Computed values

PBEsol gives N on the O site of o-Hf0.5Zr0.5O2 sandwiched between TiN(111) electrodes having 5.6 more O per nm² (1.5 Å from the electrode's outer plane at interface 1, at a site bonded to 2 Hf + 3 Ti, 6.3×10¹³ per cm²) (remark: one site in one model; not checked against measurements) a formation energy with EF at the electrode Fermi level, relative to N2 and O2 molecules of 1.64 eV. ωB97M(2)//PBE0-D3(BJ) predicts that the gas-phase reaction GeH3(NMe2) → GeH4 + MeN=CH2 (remark: not checked against measurements) has a molar enthalpy of reaction, Δ_rH_m, at 298 K of 89.8 kJ mol⁻¹. r²SCAN gives LaPt (Cmcm) (r2SCAN structure, axes a < c < b) a ballistic conductance per unit area across the (001) plane of 0.796 ×10¹⁵ S/m², a ballistic conductance per unit area across the (100) plane of 0.625 ×10¹⁵ S/m², a ballistic conductance per unit area across the (010) plane of 0.549 ×10¹⁵ S/m², a ballistic conductance per unit area across the (110) plane of 0.635 ×10¹⁵ S/m², a ballistic conductance per unit area across the (101) plane of 0.741 ×10¹⁵ S/m² and a ballistic conductance per unit area across the (011) plane of 0.762 ×10¹⁵ S/m². r²SCAN+rVV10//rev-vdW-DF2 gives the surface reaction CoCl2* + H* → CoCl* + HCl* on the Si-terminated CoSi2(111) surface (remark: this method puts whole depositions too far uphill) a reaction energy for separately adsorbed reactants and products of 1.31 eV. r²SCAN+rVV10 predicts that the reaction O-Hf(NEtMe)3* + O3 → O-Hf(NEtMe)2(NMeCHMe-OOOH)* (oxidant's insertion; following O-H* + Hf(NEtMe)4 → O-Hf(NEtMe)3* + HNEtMe; the grafted Hf is bonded to two O of the surface) on hydroxylated (-111) surface of monoclinic HfO2, bearing 2.3 terminal and 2.3 bridging OH groups per square nanometre (1.31 nm² cell) has a length of the newly formed C-O bond in the product of 1.46 angstrom and a length of the newly formed H-O bond in the product of 0.99 angstrom. PBE0-D3(BJ)//ωB97X-D3(BJ) gives the gas-phase dissociative ionization e⁻ + RhCp(C2H4)(CO) → RhCp(CO)⁺ + C2H4 + 2 e⁻ (remark: not checked against measurements) a thermochemical reaction threshold ΔE(0 K) of 8.83 eV. r²SCAN ΔSCF predicts that a Ga atom (with a share of the trapped electrons; neighbours O at 1.87, 1.91 and 1.98 Å; nearest metal In at 2.70 Å; 1.52 Å from the defect) at an O vacancy (charge 0; the missing O was bonded to 1 In, 1 Ga and 1 Zn; nearest metals Ga at 1.5 Å, In at 1.9 Å, Zn at 3.0 Å, Zn at 3.4 Å and Zn at 3.7 Å) in a-InGaZnO4 (low density, 5.24 g/cc) (remark: not checked against measurements; a learned potential made the glass) has a Ga 2p core-level binding energy shift relative to the Ga average in the defect-free film of -0.11 eV. r²SCAN+rVV10 gives wurtzite-structure AlN containing 8.33 at.% boron and 8.33 at.% gadolinium relative to total cations (stress-free, one quasi-random Al40B4Gd4N48 cell, single domain) (remark: this method missed its lab check) a d33 of 7.3 pm/V, a d31 of -2.9 pm/V, a d15 of -3.3 pm/V and a d33,f (clamped film, along c) of 5.18 pm/V. r²SCAN predicts that As_{Al} in wurtzite AlN (charge 0) (remark: such values missed their lab check, which had only other elements) has an initial-state Al 2p core-level binding-energy shift relative to the perfect crystal, averaged over 6 atoms 3.1 Å from the defect center of 0.28 eV, an initial-state Al 2p core-level binding energy shift relative to the pristine crystal, averaged over 3 atoms at 3.2 Å from the defect center (lower value of 2 inequivalent site types at that distance) of -0.31 eV, an initial-state ΔEB(Al 2p) w.r.t. perfect crystal (avg. of 2 atoms at r = 3.2 Å from defect center, higher-valued of 2 site types at this r) of 0.08 eV and an Al 2p XPS binding energy shift from the pristine host (initial-state approximation, one atom 4.7 Å away from the defect center) of -0.19 eV. HSE06 on r²SCAN geometries predicts that an O atom (bonded to 2 In, 1 Ga and 1 Zn at 1.89 to 2.35 Å) in amorphous indium gallium zinc oxide with an atomic ratio of In:Ga:Zn = 2:1:1 (defect-free, quenched sample 6) (remark: such values missed their lab check; a learned potential made the glass) has a ¹⁷O QCC (C_Q) of -3.00 MHz. RPBE//r²SCAN+rVV10 gives the etch step (*O)2HfF2 + HF(g) → (*O)HfF3 + *OH (HF breaking the Hf-O back bond; once the site has reacted with 1 HF; Hf in place of the reacting Si atom; the site also has a dative bond to *OH) on α-cristobalite SiO2(101) slab terminated by 4.9 single Si–OH groups per nm² of surface (1.63 nm² cell) (remark: not checked against measurements) an E_ads of the reactant (negative if bound) of -0.16 eV and a relative energy of the product (separated reactants = 0) of -0.12 eV. ωB97M-V//ωB97X-D3(BJ) predicts that the gas-phase ion-pair dissociation e⁻ + WHCl2 → WCl2⁺ + H⁻ + e⁻ (remark: not checked against measurements) has a thermochemical reaction threshold ΔE(0 K) of 10.28 eV. r²SCAN+rVV10 predicts that an isolated Ru adatom on Mo(110) whose top layer contains Si at a fraction of 1/4 (remark: the added element's arrangement is assumed) has a distance to the closest Si atom at the energetically most favorable site of 2.28 angstrom, a height h at the preferred adsorption site, above the top atom of the clean surface of 1.40 angstrom, a QTAIM (Bader) charge at the minimum-energy site of -0.92 e and a Hirshfeld spin moment (absolute value) of the adsorbed atom at its global-minimum adsorption site of 0.28 Bohr magnetons. rev-vdW-DF2 predicts that H atom transfer from adsorbed CH3CH to the Al-terminated Al3Ta(110) surface, leaving CH3C* has a C-H bond length in the transition state (breaking bond) of 1.75 angstrom, an imaginary frequency of the transition state (magnitude, rigid slab) of 700 cm⁻¹, a Q_ads^TS (Bader, net) of -2.05 e and a ΔZPE‡ (forward) of -0.15 eV. ωB97X-D3(BJ) predicts that gas-phase ligand exchange between Rh(CH2CHCH2)3 and SiH3N(CH3)2 to give Rh(CH2CHCH2)2(N(CH3)2) and SiH3CH2CHCH2 has a bond length r(Rh–C) (reactant 1, reacting bond) of 2.13 angstrom, a Mayer bond order (MBO) of the reactive Rh–C bond in the first reactant of 1.77, a Hirshfeld charge of Rh in the first reactant of 0.39 e, a reacting Si-N bond distance in reactant 2 of 1.72 angstrom, a Mayer bond order (MBO) of the reactive Si–N bond in the second reactant of 1.11 and a Hirshfeld charge at the Si center of the second reactant of 0.34 e. PBE0-D3(BJ)//ωB97X-D3(BJ) predicts that the gas-phase reaction Si(CH3)3(N(CH3)2) + B(OH)(OSiH3)2 → Si(CH3)3(OB(OSiH3)2) + HN(CH3)2 (second reactant: a molecular model of boron's hydroxyl; surface modeled: silica) (remark: not checked against measurements) has a H(products) − H(reactants) at 298 K of -57.7 kJ mol⁻¹. CCSD(T)//PBE0-D3(BJ) predicts that the gas-phase reaction P(NHMe)3 → P(NHMe)2 + NHMe (remark: not checked against measurements) has a bond dissociation enthalpy, ΔH_298 of 322.1 kJ mol⁻¹. transition-state theory on r²SCAN+rVV10 predicts that the reaction Ge-H* + SiH4 → Ge-SiH3* + H2 on Si0.5Ge0.5(100)-(2×1), with one H on each dimer atom (1.22 nm² cell, gas at 10 Pa) (remark: this method missed its lab check on sticking probabilities; one random arrangement of the alloy) has a common logarithm of the net per-site reaction rate in s⁻¹ at 150 °C, competition from other reactions ignored of -20.2, a common logarithm of the net per-site reaction rate in s⁻¹ at 250 °C, competition from other reactions ignored of -15.9, a common logarithm of the net per-site reaction rate in s⁻¹ at 350 °C, competition from other reactions ignored of -12.9 and a common logarithm of the net per-site reaction rate in s⁻¹ at 450 °C, competition from other reactions ignored of -10.7. rev-vdW-DF2 gives the dissociation step *RuCl2(CO)2 → *RuCl2(CO) + *CO on O/Ru(0001) with 9.8 O atoms per nm² already on the surface (1.02 nm² cell) (remark: this method missed its lab check on clean surfaces' barriers; the barrier may be too high, as the path starts above the reactants' lowest state) an intrinsic activation energy of the surface step, from the adsorbed reactant of 0.98 eV and an ETS(covered) − ETS(clean), both relative to the gas phase of 2.95 eV. rev-vdW-DF2//r²SCAN+rVV10 predicts that H2O2 adsorbed on Cl-terminated Si(100)-(2×1) with one Cl per dimer atom (coverage 0.85 per nm², reacted: split into OH2 (unbound) and O (on Si), 1 O-O and 1 O-H bonds opened and 1 O-H bond formed) (remark: not checked against measurements; other products may be lower) has an E_ads for reactive adsorption from the gas phase (negative if exothermic) of -5.19 eV. HISS gives V_O near the a-HfO2/a-SiO2 interface (0.3 Å into the amorphous HfO2 from interface 1, total charge 0, reaction: the O vacancy + H2 → 2 H on its cations) (remark: one path at one site in one model; the H2 is bound to the site; the reactants have a lower arrangement; not checked against measurements) an energy barrier from the initial state to the transition state of 0.28 eV and a reaction energy of -1.31 eV. ωB97M-V//ωB97X-D3(BJ) predicts that the gas-phase dissociative ionization e⁻ + AlH(tBu) → Al(tBu) + H⁺ + 2 e⁻ (remark: not checked against measurements) has a thermochemical reaction threshold ΔE(0 K) of 15.33 eV. r²SCAN gives a Zn atom (neighbours O at 1.90, 1.91, 1.98 and 2.11 Å; nearest metal In at 3.06 Å; 2.87 Å from the defect) at interstitial H (charge +1; as a hydroxyl; nearest metals In at 2.6 Å, In at 2.7 Å, Zn at 2.9 Å, In at 2.9 Å and In at 3.1 Å) in amorphous indium gallium zinc oxide with an atomic ratio of In:Ga:Zn = 3:1:1 (remark: not checked against measurements; a learned potential made the glass; without the cell's charged background, about 0.2 eV higher per unit of positive charge; with the core hole its sign may differ) an initial-state chemical shift of the Zn 1s binding energy from its mean in the defect-free film of 0.30 eV and a change in the atom's initial-state Zn 1s binding energy on introducing the defect of 0.42 eV. PBE0-D3(BJ) on r²SCAN+rVV10 geometries predicts that one HF molecule in fluorosilicate glass (SiOF) with 7% F (modelled as Si36F8O68) (remark: not checked against measurements; the glass is a bond-switching model) has a ΔE_sol (free gas → lowest-energy site, negative if exothermic, median over 5 cells) of -0.36 eV. r²SCAN gives polar orthorhombic (space group No. 29) HfO2 co-substituted with Gd (6.25% of cation sites) and Ti (3.12% of cation sites) plus compensating O-site vacancies (1.56% of O sites) (stress-free, one quasi-random Hf29Gd2TiO63 cell) (remark: not checked against measurements) an a-axis lattice parameter of 5.252 angstrom, a lattice parameter b of 5.059 angstrom and a c lattice parameter of 5.089 angstrom. r²SCAN-D4//ωB97X-D3(BJ) gives gaseous Hf(NH2)(NMe2)2 (name: amidobis(dimethylamido)hafnium) (remark: not checked against measurements) a vertical ionization potential of 5.66 eV, a first adiabatic ionization energy of 5.47 eV, an adiabatic electron affinity EA_ad of 0.06 eV and a VDE of the anion of 0.27 eV. one-shot HSE06 on r²SCAN+rVV10 orbitals and geometries gives a free-standing (112) film of 8 cation layers cut from tetragonal (P42/nmc) Hf0.5Zr0.5O2 (indexed on a 3.6 × 3.6 × 5.2 Å cell, Hf and Zr in alternate planes, with 1 × (O replaced by 2 F) on each face per 37 Å² cell) (remark: not checked against measurements) a parent-crystal ΔE vs. bulk monoclinic (P21/c) of 125.9 meV per cation. As measured, PtSb2 (Pa-3) has a = 6.44 Å (pyrite type). r²SCAN gives pyrite-type PtSb2 an a-axis length of 6.504 angstrom. r²SCAN gives an In atom (bonded to 5 O; 2.88 Å from the defect) at interstitial H (charge +1; as a hydroxyl; nearest metals In at 2.6 Å, In at 2.6 Å, In at 2.9 Å, In at 3.2 Å and Ga at 3.4 Å) in amorphous In-Ga oxide (In:Ga = 2:1) (remark: not checked against measurements; a learned potential made the glass; without the cell's charged background, about 0.2 eV higher per unit of positive charge; with the core hole its sign may differ) an initial-state chemical shift of the In 1s binding energy from its mean in the defect-free film of 0.68 eV and a change in the atom's initial-state In 1s binding energy on introducing the defect of 0.23 eV. r²SCAN+rVV10 gives a C atom (bonded to O and Co; one of 2 alike) of intact adsorbed Co(CO)3(NO) on bare NiAl(110) (coverage 1.08 per nm²) a length of the C–O bond of 1.14 angstrom, a length of the C–Co bond of 1.76 angstrom and a height along the surface normal, measured from the adsorbate-free slab's topmost heavy atom of 3.5 angstrom. HSE06 gives V_Zr in free-standing monolayer 1T-ZrS2 (remark: such sites, shapes and spins missed their lab check) a total magnetic moment (spin only) in charge state +2 of 0.0 Bohr magnetons, a total magnetic moment (spin only) in charge state +1 of 1 Bohr magnetons, a total magnetic moment (spin only) in charge state 0 of 0.0 Bohr magnetons, a total magnetic moment (spin only) in charge state -1 of 1 Bohr magnetons and a total magnetic moment (spin only) in charge state -2 of 0.0 Bohr magnetons. HISS predicts that a Si dangling bond bonded to two Si atoms and one Ge atom near the interface of a HfO2/SiO2 gate stack on strained Si0.75Ge0.25(001), Si0.75Ge0.25 at the in-plane lattice constant of Si (0.5 Å into the Si0.75Ge0.25 from interface 1, the upper (001) face of Si0.75Ge0.25 against SiO2) (remark: one site in one model; shallow levels aren't counted) has a most stable defect charge state with the Fermi energy at the valence-band maximum of Si0.75Ge0.25 of 0.00 e and a q (EF at Si0.75Ge0.25 CBM) of -1 e.